First-principles data

## Si4GeC2Sn (Pm), (100)-plane biaxial strain: +4.5%
SevenNet-0 (machine-learned potential) results
strain energy: 26.76 meV/atom
average in-plane stress (σ_xx + σ_yy)/2 (tensile > 0): 5.541 GPa

## Fe9PtPdNi (Amm2), (100)-plane biaxial strain: -1.5%
GGA-PBEsol results
remark: doubtful
strain energy: 2.133 meV/atom